Task: estimate the r2SCAN+rVV10 on r2SCAN geometries result for (100) cleavage with Bi replacing Mo atoms at the fracture plane in molybdenum in Im3̄m, No. 229 (2.52 Bi per nm² or 1 per 4 primitive cells of the plane, neutral cell, cut between atomic planes 1.58 Å apart) (remark: not checked against measurements; r2SCAN probably overstates the clean faces' magnetism).
Answer: relaxed work of separation (both faces together) 5.67 J/m²

Q: What does DFT-r2SCAN give for an In atom (bonded to 5 O; to 4 O without the defect; 3.84 Å from the defect) at an O vacancy (charge +2; the missing O was bonded to 1 In and 3 Zn; nearest metals Zn at 1.6 Å, Zn at 2.2 Å, Zn at 2.2 Å, In at 3.2 Å and In at 3.3 Å) in amorphous In-Zn-O with In:Zn = 1:2 (remark: such values missed their lab check, which had only other elements; a learned potential made the glass; includes a lasting rearrangement of the glass)?
A: The quadrupole coupling C_Q of ¹¹⁵In is -208 MHz and the field-gradient asymmetry η is 0.38.

Task: estimate the PBE0-D3(BJ)//ωB97X-D3(BJ) result for RuOF₄ + SiHCl₃ → RuO(SiCl₃)F₃ + HF (silylation, gas phase) (remark: not checked against measurements; a species has a lower, rearranged form).
Answer: reaction enthalpy at 298 K -92.6 kJ/mol

Task: estimate the RPBE + transition-state theory with a kT/h prefactor result for a regular Si-O bond near the interface of HfO₂/SiO₂ on a Si₀.₇₅Ge₀.₂₅(001) layer strained to Si (1.7 Å into the amorphous SiO2 from interface 1, the upper (001) face of Si0.75Ge0.25 against SiO2, total charge 0, reaction: among the atoms of Si-O + H2, a step that breaks Hf-H and H-H and forms O-H and Si-H) (remark: one path at one site in one model; a more direct path may be much lower; not checked against measurements).
Answer: log10 of the zero-point-corrected forward rate per second (at 125 °C) -24.0, log10 of the zero-point-corrected forward rate per second (at 400 °C) -8.7, log10 of the zero-point-corrected reverse rate per second (at 125 °C) 3.5 and log10 of the zero-point-corrected reverse rate per second (at 400 °C) 7.5

Q: What does DFT-HSE06 give for O vacancy with added H near the amorphous La₂O₃/amorphous SiO₂ interface (6.0 Å into the amorphous SiO2 from interface 1) (remark: one site in one model; the passivant doesn't stay bonded at the defect; includes a wider rearrangement of the stack; its depth differs with its charge; not checked against measurements)?
A: The binding energy (positive if bound) relative to a free H atom (Fermi level at the VBM of amorphous La2O3) is 7.04 eV.

Q: What does RPBE give for an individual Ir adatom on Ir(111) with a 25% monolayer coverage of C (remark: the same calculation in r2SCAN+rVV10 missed its lab check on metal adatoms; the added element's arrangement is assumed)?
A: The adsorption energy from the free atom (negative if bound) is -6.812 eV.

Q: What does DD-r2SCAN give for the complex formed by an oxygen-site vacancy and a titanium-for-hafnium substitution in monoclinic hafnia (on the O site with 3 Hf neighbours at a mean 2.08 Å, net spin 1 μB at charge +1 and 2 μB at charge 0)?
A: The transition level above valence band (+1/0) is 4.59 eV and the transition level below conduction band (+1/0) is 1.99 eV.

Task: estimate the RPBE//rev-vdW-DF2 result for SiH₃Cl* → SiH₃* + Cl* on CsCl-type RuSi(110), Ru/Si termination, 16.5 Ru per nm² precoverage (0.97 nm² cell) (remark: the surface itself rearranges; the program warned about an electronic state; only an estimate, as no saddle converged; a reactant or product has no intact minimum).
Answer: reverse activation barrier from the separately adsorbed products 2.51 eV and energy of the transition state relative to the gas-phase reactant 0.11 eV